Calculated properties

formula	symmetry	functional	formation energy [eV atom⁻¹]	observed
Y4ON3	I4/mmm	r2SCAN meta-GGA	-2.3	-
AuSbP2	I-42d	r2SCAN meta-GGA	0.1	-
K3Sr2Ca2Bi3F20	Cmmm	r2SCAN meta-GGA	-3.3	-
MgAl12	R-3	r2SCAN meta-GGA	0.0	-
Sr16UTa6TcO24N8	P2	r2SCAN meta-GGA	-2.7	-
RbW30Mo12Bi4	P4/mmm	r2SCAN meta-GGA	0.0	-
Cs8MnSn8I7O48	P312	r²SCANh	-1.1	-
Ba2ZnNiO5	Amm2	r²SCAN+U	-2.0	-
K2HgTiTe4	I-42m	r²SCAN+rVV10	-0.8	-
ReFeB4	Pmma	GGA-PBEsol	-0.4	-
SrMg2As2	Pnma	r2SCAN meta-GGA	-1.1	-
Cs3C8	R-3m	r²SCAN+rVV10	-0.1	-
cesium dititanate (Cs2Ti2O5)	C2/m	r2SCAN meta-GGA	-2.9	-
CsTi9Al2Bi3	P-3m1	r²SCAN+rVV10	-0.3	-
Hf7Rh2B11	Pmmm	r2SCAN meta-GGA	-1.0	-
MgRu4Al7	C2	r2SCAN meta-GGA	-0.6	-
CsAlSe2	C2/c	r2SCAN meta-GGA	-1.4	-
Ta19Nb4Pb2	P4/mmm	r2SCAN meta-GGA	0.0	-
YB2C2	P4/mbm	r2SCAN meta-GGA	-0.5	-
cadmium orthosilicate (Cd2SiO4)	R-3	r²SCAN+rVV10	-2.0	-
zinc oxide (ZnO)	Cmmm	r2SCAN meta-GGA	-1.5	ZnO (zincite, P63mc): formation enthalpy -83.7 kcal/mol (298 K)
CaFeSnSb2(PO4)6	R3	r²SCAN+U	-2.3	-
Ba3SnSe3S	R3m	r²SCAN+rVV10	-1.9	-
FeIr3	P63/mmc	r2SCAN meta-GGA	-0.1	-